Formula & Symmetry & Functional & Result \\
\hline
orthorhombic NaHg & Pmma, orthorhombic & GGA-PBEsol & density 7.73 g/cm³; states at Fermi level 0.40 per eV per atom \\
Li2CaSiO4 & I-42m & r²SCAN+rVV10 & density 3.00 g/cm³; energy above competing phases -27 meV/atom; cohesive energy 5.66 eV/atom \\